- Cs2GeF2Cl4 (I4/mmm), +3% biaxial strain in the (001) plane: DFT (r2SCAN) energy relative to the unstrained cell 2.125 meV/atom, mean in-plane stress, positive in tension 0.370 GPa
- orthorhombic Al2B3N5 (Imm2), (001) plane strained biaxially by -2%: DFT (r2SCAN) energy relative to the unstrained cell 11.27 meV/atom, mean in-plane stress, positive in tension -11.85 GPa
- monoclinic In3GaN2As2 (Cm), (010) plane strained biaxially by -0.5%: DFT (r2SCAN) energy relative to the unstrained cell 0.571 meV/atom, mean in-plane stress, positive in tension -0.926 GPa
- Sr4CdHgAs4 (Cm), +0.5% biaxial strain in the (001) plane: DFT-PBEsol energy relative to the unstrained cell 0.376 meV/atom, mean in-plane stress, positive in tension 0.430 GPa
- wurtzite BP, +3% [11-20] uniaxial strain, lateral dimensions fixed: PET-OMat-S+D3(BJ) (machine-learned potential) energy relative to the unstrained cell 12.01 meV/atom, uniaxial stress, positive in tension 10.88 GPa
- trigonal ordered ZnS0.5Te0.5 (P3m1), +3% [11-20] uniaxial strain, lateral dimensions fixed: DFT-PBEsol energy relative to the unstrained cell 6.055 meV/atom, uniaxial stress, positive in tension 2.682 GPa
- rhombohedral InAl5N4As2 (R3), +2.4% biaxial strain in (0001), no Poisson relaxation: DFT-PBEsol energy relative to the unstrained cell 15.03 meV/atom, mean in-plane stress, positive in tension 6.035 GPa
- tetragonal BaMgBiF (P4/nmm), +2% biaxial strain in (001), no Poisson relaxation: r2SCAN+D3(BJ) energy relative to the unstrained cell 6.697 meV/atom, mean in-plane stress, positive in tension 1.936 GPa